At the DFT (r2SCAN) level, La4Bi2Te (I-42d) shows a net magnetic moment μ of 0.00 Bohr magnetons per atom. According to DFT (r2SCAN), Hf2TcPt (Fm-3m) has a heat of formation of -0.82 eV per atom. According to hybrid DFT (HSE06), Os2Ge (Pnma) has a calculated E_gap of 0.00 eV. At the r²SCAN+rVV10 level, a neutral missing Zn atom in Tb2AgZn (P4/mmm) (Zn-rich chemical potentials) shows a ΔE_f of 1.50 eV. At the r²SCAN+rVV10 level, Bi2Mg4O9 (P-3c1) shows a heat of formation of -2.10 eV per atom. At the r²SCAN+rVV10 level, K2Ca2(CO3)3 (R3) shows a calculated E_gap of 5.55 eV. According to HSE06+D3, InGeTe3 (P-31m) has an average volume per atom of 29.7 A^3/atom. According to DFT (r2SCAN), NdMnO4 (I41/amd) (remark: 4f moments left out) has a net magnetic moment μ of 0.00 Bohr magnetons per atom. According to DFT (r2SCAN), Hf5NbSi4 (P4/m) has an elongation of the Wulff shape of 1, an equilibrium morphology flatness of 1, a Wulff-shape surface energy Σγ_hkl A_hkl/ΣA_hkl of 2.24 J/m², a formation energy of a 5 nm nanoparticle of -0.544 eV per atom and an equilibrium morphology sphericity of 0.96. According to r²SCAN+U, Sc3MoO6 (Ia-3) has a ρ of 4.52 g cm⁻³ and an energy above the convex hull of competing phases of -12 meV/atom. At the DFT (r2SCAN) level, a neutral missing Ga atom in Li2IrGa (F-43m) shows a change in total cell magnetization due to one vacancy of 0.00 Bohr magnetons. At the an optimally tuned hybrid (PBE-based, with a spin-orbit correction) level, Rb2Sn2(NH3) (P21/c) shows a calculated lowest direct band gap minus fundamental band gap from the optimally tuned hybrid of 0.02 eV.